DFT results

According to DFT-HSE06, a fluorine–magnesium defect pair (F<sub>O</sub>–Mg<sub>Al</sub>) in theta-Al<sub>2</sub>O<sub>3</sub> (lowest formation energy configuration for each q) (remark: its two charges lie on unlike sites or axes; a charge isn't stable at this strain; not checked against measurements) has a thermodynamic transition level ε(0/-2) relative to the valence band maximum under +2% biaxial strain in the (001) plane of 6.420 eV.

At the transition-state theory on r2SCAN+rVV10 level, the reaction Ti-O + NH3 → Ti-NH2 + H-O of one molecule with one Ti-O bond in non-crystalline SrTiO<sub>3</sub> (at one 1.77 Å bond between the attacked Ti (bonded to 5 O) and the leaving O (bonded to 1 Ti and 3 Sr, at 91°, 100° and 147° to the bond), selected for its low transition state) (remark: not checked against measurements; a learned potential made the glass; other bonds change too; may be several orders of magnitude too high; the search is unsure in glasses with a metal; the attacked bond doesn't fully break; no tunnelling or back reaction) shows a log₁₀ k<sub>eff</sub> (effective rate per bond in s⁻¹, equilibrium with 1 bar gas, 25 °C) of -3.5.

According to harmonic transition-state theory on RPBE//rev-vdW-DF2, the reaction Ru(cymene)(chd)* + O* → Ru(chd)* + cyclo[C(CH(CH3)2)CHCHC(CH3)(O)CHCH]* on Ru(10-11) (chd: 1,3-cyclohexadiene, cymene: p-cymene) (remark: an adsorbate's ring lies on the surface, and has nearly left its metal; the path may rise further; only an estimate, as no saddle converged) has a lg(k<sub>rev</sub>/s⁻¹) at 300 °C, site-normalised, unit coverages of -12.3.

According to DFT-r2SCAN, a Ga atom (bonded to 4 O; 3.24 Å from the defect) at interstitial H (charge -1; as a hydroxyl; nearest metals Zn at 2.4 Å, Zn at 2.4 Å, Zn at 2.5 Å, Zn at 2.8 Å and In at 2.9 Å) in amorphous In-Ga-Zn-O (In:Ga:Zn = 1:1:2) (remark: not checked against measurements; a learned potential made the glass; it may ionize in a larger cell; metals trap two of the electrons, and in HSE06 such forms are almost never as stable as charge +1; includes a lasting rearrangement of the glass; without the cell's charged background, about 0.2 eV higher per unit of positive charge; with the core hole its sign may differ) has an initial-state Ga 1s binding energy relative to the average for gallium in the defect-free film of -0.28 eV and a change in the atom's initial-state Ga 1s binding energy on introducing the defect of -0.28 eV.

At the r2SCAN+rVV10 level, the reaction La(dmae)2* + Cl* → La vacancy + LaCl(dmae)2(g) (dmae = 2-dimethylaminoethoxide) at a top La atom (originally bonded to 8 Cl) on (10-10) facet of LaCl<sub>3</sub> (lateral cell area of 1.96 nm²) (remark: not checked against measurements) shows an energy cost of releasing the etch product from the surface into the gas phase of 5.07 eV.

At the DD-PBE0 on HSE06 geometries level, a hafnium–yttrium defect pair (Hf<sub>La</sub>–Y<sub>La</sub>) in hexagonal La<sub>2</sub>O<sub>3</sub> (charge 0, spin 1/2, about C1 symmetry, nucleus: Y with 5 O at 2.22 to 2.43 Å, part of the defect, 3.58 Å from the atom with the most spin) shows a local spin population from Voronoi analysis of 0.066 electrons.

According to r2SCAN+rVV10, a surface W atom (bonded to 10 W, and to S of the adsorbate; level with the adsorbate-free surface's top heavy atom; one of 4 alike) beside reacted COS (split into CO (on W) and S (on W)) on bare W(110) surface (adsorbed at an areal density of 0.88/nm²) (remark: other products may be lower) has a lower end of the W–W bond-length range of 2.68 Å, a length of the longest tungsten–tungsten bond of 3.32 Å and a bond length between surface W and adsorbate S of 2.39 Å.

According to DFT-r2SCAN, an O atom (bonded to 3 Ga; 2.90 Å from the defect) at interstitial H (charge +1; as a hydroxyl; nearest metals Ga at 2.4 Å, Ga at 2.5 Å, Ga at 2.7 Å, Ga at 3.1 Å and Ga at 3.4 Å) in Ga-Zn-O in the amorphous phase (Ga:Zn at. ratio 5:1) (remark: not checked against measurements; a learned potential made the glass; includes a lasting rearrangement of the glass; without the cell's charged background, about 0.2 eV higher per unit of positive charge; with the core hole its sign may differ) has an initial-state O 1s binding energy relative to the average for oxygen in the defect-free film of 0.64 eV and a change in the atom's initial-state O 1s binding energy on introducing the defect of -0.02 eV.

According to rev-vdW-DF2, the reaction CH<sub>3</sub>OH* + F* → CH<sub>3</sub>O* + HF* on Ir(211) precovered with 12.8 F per nm² (simulation cell of 1.09 nm² in the surface plane) (remark: this method missed its lab check on clean surfaces' barriers; the layer rearranges into a higher form than its reference, and a lower one may exist; an adsorbed state may be short-lived; the top lies below the separated reactants or products) has a reverse barrier height, E<sub>b</sub>,rev, from products at infinite separation on the surface of -0.08 eV.

At the DFT-HSE06 level, a single O vacancy near where noncrystalline Al<sub>2</sub>O<sub>3</sub> meets the (11-20) face of ZnO (depth 3.8 Å in ZnO from interface 1, 4 Zn nearest neighbours) (remark: one site in one model) shows a total spin magnetic moment (q = 0) of 0.00 Bohr magnetons and a minimum zinc–zinc separation across the vacancy in the 0 charge state of 2.86 Å.

According to rev-vdW-DF2, an ordered monolayer of the thiol C4H10S (R-SH → RS* + H*, R = butyl, H* on a surface anion) on bare RuO2(110) (2.55 molecules per nm², 1 per cell) (remark: this kind of calculation missed its lab check; r2SCAN+rVV10's magnetism here may be an artefact; such tilts were far too large; without spin, though the layer may be magnetic) has a chain tilt angle from the surface normal of 69 degrees.

At the PBE0-D3(BJ)//ωB97X-D3(BJ) level, the gas-phase oxidative addition Cu(hfac) + CH3OH → CuH(CH3O)(hfac) (hfac: hexafluoroacetylacetonate) (remark: the same calculation in ωB97M-V missed its lab check on transition metals' reaction enthalpies; a species has a lower, rearranged form) shows a 298 K reaction enthalpy of 110.5 kJ/mol.

At the DFT-r2SCAN level, a Zn atom (bonded to 4 O; to 5 O without the defect; 3.13 Å from the defect) at interstitial H (charge +1; as a hydroxyl; nearest metals Ga at 2.4 Å, Zn at 2.6 Å, Zn at 2.6 Å, Ga at 2.8 Å and Zn at 3.1 Å) in amorphous In-Ga-Zn oxide (In:Ga:Zn = 1:3:6) (remark: such values missed their lab check; a learned potential made the glass) shows a ⁶⁷Zn quadrupole coupling constant (C_Q) of 15.2 MHz and an EFG asymmetry parameter η of 0.79.

According to DD-PBE0 on HSE06 geometries, an oxygen divacancy (V<sub>O</sub>–V<sub>O</sub>) in monoclinic Ga<sub>2</sub>O<sub>3</sub> (defect charge +1, S = 1/2, O positions (3 × Ga, d<sub>avg</sub> = 1.91 Å) and (3 × Ga, d<sub>avg</sub> = 1.87 Å), ~C1 point symmetry) (remark: this charge is never the stable one) has a total spin population on the Ga atoms of 0.69 electrons and a total spin population on the O atoms of 0.31 electrons.

At the HSE06 ΔSCF level, an O atom (bonded to 2 Hf at 1.94 to 1.96 Å with an angle of 136°; 2.5 Å from the defect's centre; 7.0 Å into the amorphous HfO2 from the other interface) at an O vacancy (charge +2; 6.6 Å into the amorphous HfO2 from the interface) in a stack of HfO2 on Si(001) (remark: atoms' shifts narrowly missed their lab check; one small model of the interface) shows a ΔBE (O 1s, same atom, with defect minus without) of 0.28 eV.

At the r2SCAN+rVV10//rev-vdW-DF2 level, RuCl2(CO)3* → RuCl(CO)3* + Cl* on CsCl-type RuSi(110), Ru/Si termination, 6.2 CH3 per nm² precoverage (0.97 nm² cell) (remark: the same calculation in rev-vdW-DF2 missed its lab check on clean surfaces' barriers; the surface itself rearranges; the layer rearranges into a higher form than its reference, and a lower one may exist; an adsorbed state may be short-lived; the barrier may be too high, as the path starts above the reactants' lowest state; the saddle has no imaginary mode on a rigid slab) shows an E<sub>a</sub> from the adsorbed reactant of 0.56 eV.

According to DFT-HSE06, a cobalt interstitial (Co<sub>i</sub>) in cubic Dy<sub>2</sub>O<sub>3</sub> in Ia-3, no. 206 (remark: a lower state may be missing; this method missed its lab check on levels) has a ZPL of the conduction-band-to-defect transition (initial charge state +2) of 2.79 eV, a reorganization energy for electron capture by the q = +2 defect of 1.61 eV, a vertical emission energy for radiative electron capture by the +2 state of 1.19 eV and an emission FWHM at 300 K for electron capture in charge state +2 of 0.76 eV.

According to LAK on r2SCAN geometries, an In atom (neighbours O at 2.09, 2.11, 2.16, 2.20 and 2.25 Å; nearest metal In at 3.20 Å; 3.62 Å from the defect) at an O vacancy with one H 3.6 Å away (charge 0; as H on metal; the missing O was bonded to 3 In; the metals nearest to the vacant site are In at 2.0 Å, In at 2.0 Å, In at 2.7 Å, In at 3.4 Å and In at 3.5 Å) in In-Zn-O in the amorphous phase (In:Zn at. ratio 2:1) (remark: not checked against measurements; a learned potential made the glass; it may ionize in a larger cell; the isotropic part lacks core polarization; this form is never the stable one in HSE06) has an isotropic hyperfine interaction with the indium-115 nucleus of 44.3 MHz, a ¹¹⁵In hyperfine coupling tensor principal component (smallest in magnitude) of 42.3 MHz, a middle eigenvalue of the In-115 hyperfine matrix (ordered by magnitude) of 42.7 MHz and a ¹¹⁵In HFCC (largest-magnitude principal component) of 47.8 MHz.

According to DFT-PBEsol, Y-substituted AlN in the layered hexagonal phase, kept flat, with Y at 8.33% cation-site occupancy (in-plane lattice fixed to that of wurtzite (0001) at -2% biaxial strain, one Al<sub>44</sub>Y<sub>4</sub>N<sub>48</sub> special quasirandom structure) (remark: not checked against measurements) has a unit-cell edge length a of 3.111 Å and a cell parameter c of 4.637 Å.

According to DD-r2SCAN + one-dimensional multiphonon theory with HSE06 coupling, a tin–oxygen defect pair (Sn<sub>In</sub>–O<sub>i</sub>) in monoclinic InGaZnO<sub>4</sub> in P2/m, no. 10 (cation-ordered structure, In site coordinated by 6 O, average distance 2.19 Å, total magnetic moment 1 μB for q = 0 and 0 μB for q = -1) (remark: one charge is never the lowest (negative U); it has rearranged away from the named sites; the pair isn't bound at some charges; the carrier changes its orbital on the way; one vibration describes it poorly; such values missed their lab check badly, and real capture can be far faster) has a σ<sub>n</sub> (direct multiphonon, 300 K, q = 0) of 9.7e-20 cm².

According to DFT-HSE06, a rhodium interstitial (Rh<sub>i</sub>) in beta-Si<sub>3</sub>N<sub>4</sub> in P6<sub>3</sub>/m, no. 176 (charge -2, spin 1/2, about C3h symmetry, nucleus: N with 3 Si at 1.73 to 1.74 Å, 6.0 Å from the atom with the most spin, mean of 6 alike) (remark: this charge is never the stable one) has a ¹⁴N isotropic hyperfine coupling constant of 1.50 MHz, a ¹⁴N anisotropic hyperfine constant b (A∥ = a + 2b) of 0.08 MHz, a ¹⁴N quadrupole coupling constant e²qQ/h of -2.41 MHz, an EFG asymmetry parameter η of 0.07, a local spin population from Voronoi analysis of 0.003 electrons and a p-orbital spin population in the atom's PAW sphere of 0.001 electrons.

At the B3LYP-D4/C-PCM level, the second intermediate in the aqueous cleavage of the Si-N bond of Si(NH2)(OH)2-N(SiH3)2 (a cluster model of silicon nitride) by two HF (3 further explicit waters, etchant at 1 mol/L, its parts already together, associative path; at this point: adduct) shows a Si–N distance to the leaving group of 1.837 Å.

At the RPBE//rev-vdW-DF2 level, the elementary step IrF<sub>6</sub>* → IrF<sub>5</sub>* + F* on IrAl(110) (Al/Ir termination, CH<sub>3</sub>CH(CH<sub>2</sub>)CH<sub>3</sub> precoverage 2.9 nm⁻²) (simulation cell of 1.02 nm² in the surface plane) (remark: the clean surface's value is doubtful) shows a change in transition-state energy from the clean surface, with both energies relative to the gas of -0.39 eV.

According to HSE06-D3(BJ)//r2SCAN+rVV10, the reaction Al(CH3)3(g) → Al(CH3)2* + CH3* (dissociative adsorption; Al(CH3)2 goes to the Sb atom and CH3 to the Al atom) at two bonded surface atoms (bare Al and bare Sb) on unpassivated clean AlSb(110) surface (1.61 nm² slab cell) (remark: not checked against measurements) has a reactant adsorption energy (negative if bound) of -1.39 eV and an energy of reaction, from isolated reactants to product of -1.66 eV.